Simulation summary

crystal, symmetry, system, functional, result
Bi4In2S9, P-3c1, -, "AMSET without the carriers' screening of phonons (r²SCAN's bands fitted to HSE06's, with spin-orbit coupling)", "μe (AMSET, 900 K) 10 cm² V⁻¹ s⁻¹; (S²σ)_max (n-type, T = 900 K, AMSET) 3.2 μW/(cm K²); AMSET thermopower at n = 10¹⁹ cm⁻³ and T = 900 K -333 μV/K; ZT at optimal n-type doping (T = 900 K, assumed κL) 0.25; electron mobility μe at 900 K along the second-highest-mobility axis (AMSET) 14 cm² V⁻¹ s⁻¹; Fröhlich scattering rate for electrons in the pristine material at 900 K 285.6 per ps"
Cd5OS4, I-4m2, -, "AMSET without the carriers' screening of phonons (r²SCAN's bands fitted to HSE06's, with spin-orbit coupling)", "μe (AMSET, 900 K) 45 cm² V⁻¹ s⁻¹; (S²σ)_max (n-type, T = 900 K, AMSET) 3.4 μW/(cm K²); AMSET thermopower at n = 10¹⁹ cm⁻³ and T = 900 K -221 μV/K; ZT at optimal n-type doping (T = 900 K, assumed κL) 0.26; electron mobility μe at 900 K along the second-highest-mobility axis (AMSET) 45 cm² V⁻¹ s⁻¹; Fröhlich scattering rate for electrons in the pristine material at 900 K 176.1 per ps"
BaSrZnP2, Cmc21, -, "AMSET without the carriers' screening of phonons (r²SCAN's bands fitted to HSE06's, with spin-orbit coupling)", "μe (AMSET, 900 K) 17 cm² V⁻¹ s⁻¹; (S²σ)_max (n-type, T = 900 K, AMSET) 7.8 μW/(cm K²); AMSET thermopower at n = 10¹⁹ cm⁻³ and T = 900 K -355 μV/K; ZT at optimal n-type doping (T = 900 K, assumed κL) 0.48; electron mobility μe at 900 K along the second-highest-mobility axis (AMSET) 9 cm² V⁻¹ s⁻¹; Fröhlich scattering rate for electrons in the pristine material at 900 K 228.8 per ps"
Ba3Mo2O9, R-3c, -, "AMSET without the carriers' screening of phonons (r²SCAN's bands fitted to HSE06's, with spin-orbit coupling)", "μe (AMSET, 900 K) 0.0 cm² V⁻¹ s⁻¹; (S²σ)_max (n-type, T = 900 K, AMSET) 0.5 μW/(cm K²); AMSET thermopower at n = 10¹⁹ cm⁻³ and T = 900 K -595 μV/K; ZT at optimal n-type doping (T = 900 K, assumed κL) 0.04; electron mobility μe at 900 K along the second-highest-mobility axis (AMSET) 0.0 cm² V⁻¹ s⁻¹; Fröhlich scattering rate for electrons in the pristine material at 900 K 1418.4 per ps"
BiIn2GaS6, P21/m, -, "AMSET without the carriers' screening of phonons (r²SCAN's bands fitted to HSE06's, with spin-orbit coupling)", "μe (AMSET, 900 K) 3 cm² V⁻¹ s⁻¹; (S²σ)_max (n-type, T = 900 K, AMSET) 3.0 μW/(cm K²); AMSET thermopower at n = 10¹⁹ cm⁻³ and T = 900 K -432 μV/K; ZT at optimal n-type doping (T = 900 K, assumed κL) 0.25; electron mobility μe at 900 K along the second-highest-mobility axis (AMSET) 1 cm² V⁻¹ s⁻¹; Fröhlich scattering rate for electrons in the pristine material at 900 K 429.8 per ps"
LiZn2F5, Cmcm, -, "AMSET without the carriers' screening of phonons (r²SCAN's bands fitted to HSE06's, with spin-orbit coupling)", "μe (AMSET, 900 K) 2 cm² V⁻¹ s⁻¹; (S²σ)_max (n-type, T = 900 K, AMSET) 1.4 μW/(cm K²); AMSET thermopower at n = 10¹⁹ cm⁻³ and T = 900 K -358 μV/K; ZT at optimal n-type doping (T = 900 K, assumed κL) 0.11; electron mobility μe at 900 K along the second-highest-mobility axis (AMSET) 2 cm² V⁻¹ s⁻¹; Fröhlich scattering rate for electrons in the pristine material at 900 K 1268.0 per ps"
TlLaF4, P4/mmm, -, "AMSET without the carriers' screening of phonons (r²SCAN's bands fitted to HSE06's, with spin-orbit coupling)", "μe (AMSET, 900 K) 2 cm² V⁻¹ s⁻¹; (S²σ)_max (n-type, T = 900 K, AMSET) 2.5 μW/(cm K²); AMSET thermopower at n = 10¹⁹ cm⁻³ and T = 900 K -450 μV/K; ZT at optimal n-type doping (T = 900 K, assumed κL) 0.19; electron mobility μe at 900 K along the second-highest-mobility axis (AMSET) 2 cm² V⁻¹ s⁻¹; Fröhlich scattering rate for electrons in the pristine material at 900 K 1328.2 per ps"
columbite-type CdV2O6, -, -, "AMSET without the carriers' screening of phonons (r²SCAN's bands fitted to HSE06's, with spin-orbit coupling)", "μe (AMSET, 900 K) 0.0 cm² V⁻¹ s⁻¹; (S²σ)_max (n-type, T = 900 K, AMSET) 1.2 μW/(cm K²); AMSET thermopower at n = 10¹⁹ cm⁻³ and T = 900 K -589 μV/K; ZT at optimal n-type doping (T = 900 K, assumed κL) 0.10; electron mobility μe at 900 K along the second-highest-mobility axis (AMSET) 0.0 cm² V⁻¹ s⁻¹; Fröhlich scattering rate for electrons in the pristine material at 900 K 872.3 per ps"
Mg5CdO6, P-3m1, "temperature: 900, bands: hse06, carriers: electrons, doping: 19", "AMSET without the carriers' screening of phonons (r²SCAN's bands fitted to HSE06's, with spin-orbit coupling)", "μe (AMSET, 900 K) 4 cm² V⁻¹ s⁻¹; electron mobility μe at 900 K along the second-highest-mobility axis (AMSET) 5 cm² V⁻¹ s⁻¹; polar optical phonon (POP) fraction of intrinsic electron scattering at 900 K 97 %; Fröhlich scattering rate for electrons in the pristine material at 900 K 590.3 per ps; μn from AMSET at 900 K and 10¹⁹ electrons/cm³ 4 cm² V⁻¹ s⁻¹; n-type electrical conductivity from AMSET at a carrier density of 10¹⁹ cm⁻³ and T = 900 K 6 S/cm"
MgBe2Se3, Cc, -, "AMSET without the carriers' screening of phonons (r²SCAN's bands fitted to HSE06's, with spin-orbit coupling)", "μe (AMSET, 900 K) 25 cm² V⁻¹ s⁻¹; (S²σ)_max (n-type, T = 900 K, AMSET) 13.4 μW/(cm K²); AMSET thermopower at n = 10¹⁹ cm⁻³ and T = 900 K -353 μV/K; ZT at optimal n-type doping (T = 900 K, assumed κL) 0.59; electron mobility μe at 900 K along the second-highest-mobility axis (AMSET) 26 cm² V⁻¹ s⁻¹; Fröhlich scattering rate for electrons in the pristine material at 900 K 170.6 per ps"
Be2SnGeP4, I-4, -, "AMSET without the carriers' screening of phonons (r²SCAN's bands fitted to HSE06's, with spin-orbit coupling)", "μe (AMSET, 900 K) 58 cm² V⁻¹ s⁻¹; (S²σ)_max (n-type, T = 900 K, AMSET) 66.9 μW/(cm K²); AMSET thermopower at n = 10¹⁹ cm⁻³ and T = 900 K -453 μV/K; ZT at optimal n-type doping (T = 900 K, assumed κL) 1.67; electron mobility μe at 900 K along the second-highest-mobility axis (AMSET) 75 cm² V⁻¹ s⁻¹; Fröhlich scattering rate for electrons in the pristine material at 900 K 51.3 per ps"
MoSeS, P-3m1, -, "AMSET without the carriers' screening of phonons (r²SCAN's bands fitted to HSE06's, with spin-orbit coupling)", "μe (AMSET, 900 K) 90 cm² V⁻¹ s⁻¹; (S²σ)_max (n-type, T = 900 K, AMSET) 98.1 μW/(cm K²); AMSET thermopower at n = 10¹⁹ cm⁻³ and T = 900 K -579 μV/K; ZT at optimal n-type doping (T = 900 K, assumed κL) 3.59; electron mobility μe at 900 K along the second-highest-mobility axis (AMSET) 95 cm² V⁻¹ s⁻¹; Fröhlich scattering rate for electrons in the pristine material at 900 K 9.0 per ps"